- cubic Mg3SnO (magnesium tin oxide) [Pm-3m, no. 221]: SevenNet-l3i5 (machine-learned potential) VRH shear modulus G 30.60 GPa, Hill-averaged Young's modulus 82.21 GPa, C11 125.0 GPa, C12 68.68 GPa, C44 32.34 GPa
- orthorhombic GaVS4 (gallium vanadium sulfide) [Cmcm, no. 63], (001) biaxial strain, ε = +1.6%: DFT-HSE06 calculated lowest direct band-gap energy E_dir 1.443 eV
- Ga2AlAs3 [P3m1], -0.75% biaxial strain in the (0001) plane: GFN1-xTB (tight binding) mean atomic volume 23 Å^3/atom
- cubic NbV3Ni2B (niobium vanadium nickel boride) [Fd-3m, no. 227]: DFT-PBE a-axis length 11.28 angstrom
- tetragonal HfNb2N3 (hafnium niobium nitride) [I4/mmm, no. 139]: r2SCAN+SOC calculated VBM–CBM gap 0.0 eV
- trigonal GeSi4C4Sn [P3m1, no. 156], +1.6% biaxial strain parallel to (11-20), zero out-of-plane strain: DFT-PBE mean NN distance 1.984 angstrom, shortest Ge–neighbor distance in the first coordination shell 2.326 angstrom, distance from Ge to its farthest first-shell neighbor 2.470 angstrom
- rhombohedral TiSi4C5 [R3m, no. 160]: PET-MAD-S 1.6+D3(BJ) (machine-learned potential) C44 94.60 GPa, Poisson's ratio νH in the Hill approximation 0.223, longitudinal wave speed cL in a polycrystal 10.62 km/s, aggregate shear-wave velocity VS 6.343 km/s, Debye temperature (elastic) 946.8 K
- monoclinic Ge4Si [C2/m, no. 12], (100) biaxial strain, ε = -0.8%: DFT-PBE (remark: doubtful: the gap is so narrow that the bands may be inverted) hole effective mass (harmonic mean over directions) 0.050 m0
- Cu [Im-3m]: rSCAN (remark: doubtful: it includes the strain energy of another functional's geometry) energy per atom referenced to the I4/mmm structure 1.13 meV atom⁻¹
- tetragonal Mg5Zn2O7 (magnesium zinc oxide) [I4/mmm, no. 139], +1.2% [001] uniaxial strain: DFT-PBEsol calculated lowest direct band-gap energy E_dir 3.072 eV
- rhombohedral CdZnSi2O6 [R3, no. 146], +1.5% [1-100] uniaxial strain: DFT-PBEsol total energy per atom referenced to zero strain 1.965 meV atom⁻¹, σ (uniaxial, tension positive) 4.289 GPa
- Sn5GeSi10 [P2], -1% biaxial strain in the (100) plane: DFT-r2SCAN mean atomic volume 24 Å^3/atom